First-principles data

Within DFT (r2SCAN), ordered Sn0.5Ge0.5Te in Pmn2_1 is found to have an electronic DOS in a window of about ±0.4 eV centered on the Fermi energy of 0.049 states/eV per atom.
A Mo_W^{×} center in TaWMo2N4 in P3m1 (32-atom host supercell) was studied in DFT-PBEsol, where its electronic DOS in a window of about ±0.4 eV centered on the Fermi energy equals 0.320 states/eV per atom.
LiCo6P4 in P-6m2 was studied in DFT (r2SCAN), where its electronic DOS in a window of about ±0.4 eV centered on the Fermi energy equals 0.524 states/eV per atom.
B substituting for Sn (next to 1 C) in Sn2CGe in Cm (1 in 18) was studied in RPBE, where its electronic DOS in a window of about ±0.4 eV centered on the Fermi energy equals 0.159 states/eV per atom.
A B_N center (site 1 of 2) in Ti5C2N3 in C2/m (B doping level: 11.1%) was studied in DFT-PBE, where its electronic DOS in a window of about ±0.4 eV centered on the Fermi energy equals 0.318 states/eV per atom.
A Va_Sn^{×} center in NiAs-type SnCu (32-atom host supercell) was studied in DFT (LDA), where its electronic DOS in a window of about ±0.4 eV centered on the Fermi energy equals 0.353 states/eV per atom.
Ge substituting for Al (site 1 of 4) in Mo3Al8 in C2/m (1 in 24) was studied in DFT (r2SCAN), where its electronic DOS in a window of about ±0.4 eV centered on the Fermi energy equals 0.189 states/eV per atom.
Within WC, a Nb_Ru^{×} center in NbRu2Al in Fm-3m (32-atom host supercell) is found to have an electronic DOS in a window of about ±0.4 eV centered on the Fermi energy of 0.359 states/eV per atom.
ordered Sn0.25Si0.25Ge0.5 in R3m was studied in LAK, where its electronic DOS in a window of about ±0.4 eV centered on the Fermi energy equals 0.039 states/eV per atom.
Within DFT (LDA), a F_H center in δ-TiH2 in Fm-3m (1 out of 16) is found to have an electronic DOS in a window of about ±0.4 eV centered on the Fermi energy of 0.548 states/eV per atom.
Within PW91, a Va_Mg^{×} center in CsCl-type MgAu (32-atom host supercell) (remark: doubtful) is found to have an electronic DOS in a window of about ±0.4 eV centered on the Fermi energy of 0.300 states/eV per atom.
Within DFT (LDA), LaSc in Pmma is found to have an electronic DOS in a window of about ±0.4 eV centered on the Fermi energy of 1.565 states/eV per atom.